DFT results

1. YMgAsO (space group P4/nmm, no. 129): GGA-PBEsol (remark: doubtful) static dielectric constant κ 27.7
2. YAlO2S (space group P4mm): GGA-PBEsol static dielectric constant κ 10.7
3. MgIn2Se2S2 (space group C2, no. 5): GGA-PBEsol (remark: doubtful) static dielectric constant κ 9.7
4. C6H28N6S6Si2 (space group P-1, no. 2): GGA-PBEsol static dielectric constant κ 5.8
5. Al2ZrO5 (space group Cmcm): GGA-PBEsol static dielectric constant κ 35.7
6. Al3PAs2 (space group I-4m2, no. 119): GGA-PBEsol static dielectric constant κ 11.2
7. Cs2InCl5 (space group P4/mmm): GGA-PBEsol static dielectric constant κ 7.7
8. indium β-alumina (InAl11O17), biaxially strained by -1% in the (10-10) plane: GGA-PBEsol static dielectric constant κ 13.9
9. MgPbSSe (space group R3m, no. 160), -2.4% [0001] uniaxial strain: GGA-PBEsol (remark: doubtful) static dielectric constant κ 38.2
10. HgMg3S4 (space group R3m): GAM static dielectric constant κ 9.7
11. ordered Cs0.75Rb0.25Br (space group Im-3m, no. 229), with the lattice vectors of Cs3RbCl4: GGA-PBEsol static dielectric constant κ 6.4
12. Na3ClBr2 (space group P-3m1): GGA-PBEsol static dielectric constant κ 6.5
13. Na2H4ScO4Cl (space group P4/nmm, no. 129), with the lattice vectors of Na2H4AlO4Cl: GGA-PBEsol static dielectric constant κ 6.7
14. MgCu2I4 (space group I-42m): GGA-PBEsol static dielectric constant κ 6.5
15. CdAl2O4 (cadmium aluminate) (space group P-42m, no. 111): GGA-PBEsol static dielectric constant κ 6.7
16. LiAg3HfTe4 (space group P-43m, no. 215): GGA-PBEsol static dielectric constant κ 8.9